formula; symmetry; case; functional; unit-cell edge length a [Å]; lattice parameter c [Å]; mass density [g/cm3]; mean NN distance [Å]; mean bond length between the I site and its 3 nearest neighbours [Å]
hexagonal WPI; #187; pressure: 1 GPa; PBE+D3(BJ); 3.318; 12.15; 9.800; 2.612; 2.790